| compound | system | method | remark | Ga 2p3/2 BE (vs. E<sub>vac</sub> of the adsorbate-free surface, one-point calibration to experiment) [eV] |
|---|---|---|---|---|
| β-phase Ga<sub>2</sub>O<sub>3</sub> (010) facet with a hydroxyl layer of 5.8 terminally bound and 5.8 bridge-bonded OH per nm² | Ga atom (in CH4GaO; bonded to O and C, and to 2 O of the surface) of the adsorbed product of the step O-GaMe2* + H2O → O-GaMe(OH)* + CH4 (earlier: GaMe3 binds at O-H and loses Me as CH4), coverage = 0.73/nm2 | HSE06 ΔSCF on r2SCAN+rVV10 geometries | its lab check passed, but had no case like this; its calibration, in a metal, may not carry over; the product may have lower forms | 1123.08 |
| Si0.5Ge0.5(100)-(2×1), with one H on each dimer atom | Ga atom (in C2H6Ga; bonded to 2 C, and to Si of the surface) of the adsorbed product of the step Si-H* + GaMe3 → Si-GaMe2* + CH4, coverage 0.82 per nm² | r2SCAN ΔSCF on r2SCAN+rVV10 geometries | its lab check passed, but had no case like this; one random arrangement of the alloy; its calibration, in a metal, may not carry over; the product may have lower forms | 1121.71 |
| pristine GaAs(110) | surface Ga atom (bonded to 3 As, and to P of the adsorbate; 0.5 Å below the adsorbate-free surface's top heavy atom) beside intact adsorbed PH3, coverage = 0.74/nm2 | PBEsol ΔSCF on r2SCAN+rVV10 geometries | its lab check passed, but had no case like this; its calibration, in a metal, may not carry over | 1121.78 |